First-principles data

Formula  Symmetry  Method  Hole mass (harmonic mean over directions) [m_e]
Cs₃Rb₂AuSb₂  R3̄m  rev-vdW-DF2  0.924